According to r2SCAN+D3(BJ), Mo₂S₇Se₃W₃ in Cm has a calculated smallest direct gap of 1.529 eV.

According to WC, AlCo₂Mn in Fm3̄m has a density of states within about 0.4 eV of the Fermi level of 0.712 states/eV per atom, a spin polarisation near the Fermi level of 65.41 % and a largest spin moment on one atom of 2.531 μB.

According to optPBE-vdW, a Cd dopant on a Ti site in a sheet of Se₆TaTiZr (1/4 substitution) (remark: doubtful: it includes the strain energy of another functional's geometry) has a substitution energy of 2.86 eV.

According to r2SCAN, the (112̄0) surface of AgCuIn₂Ni₂ in P3m1 (6.5-Å-thick slab) has a mean distance to the nearest neighbour of 2.587 Å, a distance between the film's outermost nuclei of 5.265 Å and a shortest distance between two atoms of 2.524 Å.

According to HSE06, a neutral missing O atom (site 3 of 3) in keatite (O₂Si) in P4₃2₁2 (36-atom simulation cell) has a mean outward shift of the defect site's first shell of neighbours of -0.327 Å and a largest shift of a host atom of 0.372 Å.

According to r2SCAN, Ba6ScAl3O12 in Amm2 has a hole mass (harmonic mean over directions) of 1.545 m_e.

According to LDA, a freestanding sheet of MoS₇SeW₃ in Pm (2 ML) (remark: doubtful) has an ionization potential of 5.28 eV.

According to r2SCAN, a Fe dopant on a Cu site in CuLa₂O₄ in Cmce (1/4 substitution) has a lattice constant a of 5.346 Å, a lattice constant b of 12.99 Å, a lattice constant c of 5.555 Å, a mean distance from the doped site to its 4 nearest neighbours of 1.940 Å and a change in volume per atom of 1.241 %.

According to r2SCAN+D3(BJ), Hf₃Se₁₀Zr₂ in C2/m has a hole mass (harmonic mean over directions) of 0.549 m_e.

According to SevenNet-0 (machine-learned potential), the (010) surface of FeCo5 in Cmmm (10.5 Å film) has a surface energy of 2.07 J/m².

According to r2SCAN+SOC, the (100) surface of Ge₃RhSr in I4mm (4.4-Å-thick slab) has a density of states within about 0.2 eV of the Fermi level of 0.616 states/eV per atom.

At the r2SCAN+rVV10 level, Cr substituting for Ti in rhombohedral BaTiO3 in R3m (1 in 9) shows a net spin moment of the cell of 2 μB and a largest spin moment on one atom of 1.784 μB.

At the BLYP level, a neutral Ti-on-Al antisite (11-fold site) in Al₅IrTi in P4/mmm (relative to the pure elements, supercell of 28 atoms) (remark: doubtful: it includes the strain energy of another functional's geometry) shows a formation energy of 0.21 eV.

According to r2SCAN, the (110) surface of MoRh₂Ti₃ in P4/mmm (6.6-Å-thick slab) has a mean distance to the nearest neighbour of 2.613 Å, a distance between the film's outermost nuclei of 4.457 Å and a shortest distance between two atoms of 2.520 Å.

At the SevenNet-0 (machine-learned potential) level, the (10-11) surface of Mg2Pd3Sn3 in P63/mcm (10.9 Å film) shows a surface energy of 0.58 J/m².

According to r2SCAN+SOC, the (100) surface of Al₄Ga₂La in Cmmm (4.2-Å-thick slab) has a surface energy of 0.95 J/m².

According to PBEsol, a neutral missing B atom (site 2 of 2) in Al₃B₂InP₆ in P1 (relative to the pure elements, supercell of 24 atoms) has a formation energy of 0.62 eV.

According to r2SCAN, neutral Cu in an interstitial position in BeBr₃Cs in R3m (35-atom simulation cell) has a net spin moment of the cell of 1 μB and a largest spin moment on one atom of 0.173 μB.

According to r2SCAN+rVV10, a neutral Sn-on-Co antisite in Co₂La₃Sn₇ in P2/m (relative to the pure elements, supercell of 24 atoms) (remark: doubtful: it includes the strain energy of another functional's geometry) has a formation energy of 1.50 eV.

According to r2SCAN, a P dopant on a S site (next to 3 Al and 1 Zn) in Al₅S₈Zn in F4̄3m (1/32 substitution) (remark: doubtful) has a substitution energy of 0.44 eV.

At the PET-MAD-S 1.6 (machine-learned potential) level, F₈Zn₂Zr in C2/m shows a bulk modulus of 70 GPa.

At the revPBE0 level, CsRbTe₃ in Cc shows a calculated widest gap near the Fermi level of 1.833 eV and a calculated gap between filled and empty levels of 1.833 eV.

According to HSE06, a La dopant on a Ba site in Ba₄Fe₃O₁₂Pb in Im3̄m (1/8 substitution) has a net spin moment of the cell of 25 μB and a largest spin moment on one atom of 3.764 μB.

According to HSE06, a neutral missing Mg atom (site 3 of 3) in Mg₃MoO₆ in R3 (relative to the pure elements, supercell of 70 atoms) (remark: doubtful: it includes the strain energy of another functional's geometry) has a formation energy of 9.39 eV.